Computed values

When MgZnPt3Si (R3m) is calculated with PBEsol, the formation energy is -0.65 eV atom⁻¹.
We ran PET-MAD-S 1.6 (machine-learned potential) on tetragonal Y6Ru4ZnCd (P4/mmm, no. 123) (-0.75% uniaxial strain along [001]) and found that its mean atomic volume is 21.0 Å³ per atom.
We ran SevenNet-0 (machine-learned potential) on monoclinic Li2Nb2SeS5 (Cm, no. 8) and found that its mean atomic volume is 18.1 Å³ per atom.
When Au2HgSiSeTe3 (P1) is calculated with vdW-DF-cx (remark: doubtful: the gap is so narrow that the bands may be inverted), the CBM effective mass is 0.39 m_e.
We ran HSE06 on tetragonal Cd2SeO (P-4m2, no. 115) and found that its calculated bandgap is 0.84 eV.
When tetragonal Rb2CaMgAs2 (P-4m2, no. 115) is calculated with LDA (VWN), the CBM effective mass is 0.14 m_e.
We ran PBEsol on InAlO3 (R3c) (remark: doubtful: two programs disagree under PBEsol) and found that its Δn (n_e − n_o) is -0.066.
We ran r²SCAN on trigonal Zr2PdCu3Al2 (P3m1, no. 156) and found that its cell parameter a is 4.238 Å, its unit cell dimension c is 8.114 Å, its volumetric mass density is 7.020 g/cm³ and its average nearest-neighbour interatomic distance is 2.578 Å.